First-principles data

amorphous InGaZnO4 of low density (5.53 g/cm³), O atom (bonded to 2 In and 1 Ga; 2.38 Å from the defect) at an O vacancy (charge 0; the missing O was bonded to 1 In, 2 Ga and 1 Zn; nearest metals Zn at 1.5 Å, Ga at 1.7 Å, Ga at 2.3 Å, In at 2.4 Å and Ga at 3.7 Å); r²SCAN (remark: such values missed their lab check; a learned potential made the glass); ¹⁷O quadrupolar coupling constant C_Q: 5.83 MHz; EFG tensor asymmetry: 0.30